First-principles data

Crystal; Symmetry; System; Functional; Result
Fe3AlGe2; P6/mmm; spins ferromagnetic; PBEsol+SOC; "electronic density of states near the Fermi level (within about 0.4 eV) 0.648 states/eV per atom; highest spin moment of any atom 1.463 μB; maximum on-site orbital magnetic moment (absolute value) 0.050 μB"
RuCo3NiAg3; P1; P1-ordered, unlike-pair fraction 43%; hybrid DFT (HSE06); "electronic density of states near the Fermi level (within about 0.4 eV) 0.340 states/eV per atom; degree of spin polarisation around E_F -9.96 %; highest spin moment of any atom 2.177 μB"
Sc3VC2P2; P-3m1; -; HSEsol; electronic density of states near the Fermi level (within about 0.4 eV) 0.305 states/eV per atom
ordered Ba0.25Sr0.5Ca0.25MgCoGa2; I4/mmm; -; vdW-DF3-opt1; electronic density of states near the Fermi level (within about 0.4 eV) 0.564 states/eV per atom
Ni6Cu5Al; Immm; -1% strain applied along the [010] axis; DFT-PBEsol; "electronic density of states near the Fermi level (within about 0.4 eV) 1.097 states/eV per atom; strain energy 0.258 meV/atom; σ (uniaxial, tension positive) -0.691 GPa"
HfZr2Ni4Ge2Si2; Immm; -; DFT-PBEsol; "electronic density of states near the Fermi level (within about 0.4 eV) 0.403 states/eV per atom; polycrystalline shear modulus in the Voigt-Reuss-Hill approximation 108.1 GPa; E_VRH 269.8 GPa; Poisson's ratio from the Hill-averaged bulk and shear moduli 0.248; v_L (polycrystal) 6.173 km/s; transverse elastic wave velocity in the polycrystal 3.573 km/s"
Ag7AuIn2Sb; Cm; -; DFT (LDA); electronic density of states near the Fermi level (within about 0.4 eV) 0.309 states/eV per atom
Cr2C; Fddd; -; MGGAC; electronic density of states near the Fermi level (within about 0.4 eV) 0.739 states/eV per atom
CoNi4Ru2Al4; P3m1; [11-20]–[1-100] shear strain: +1.5%; DFT (r2SCAN); "electronic density of states near the Fermi level (within about 0.4 eV) 0.656 states/eV per atom; degree of spin polarisation around E_F -28.78 %; highest spin moment of any atom 1.164 μB"
V10MnCuSi4; I-42m; pressurized to 20 GPa; DFT (LDA); electronic density of states near the Fermi level (within about 0.4 eV) 0.703 states/eV per atom
Nb2Ni5Pd5; Pmmm; -; DFT (LDA); electronic density of states near the Fermi level (within about 0.4 eV) 0.843 states/eV per atom
Ta4Co7Ag; R-3m; -3% uniaxial strain along [1-100]; DFT-PBEsol; "electronic density of states near the Fermi level (within about 0.4 eV) 1.352 states/eV per atom; degree of spin polarisation around E_F -0.85 %; highest spin moment of any atom 0.030 μB; strain energy 12.09 meV/atom; σ (uniaxial, tension positive) -10.30 GPa"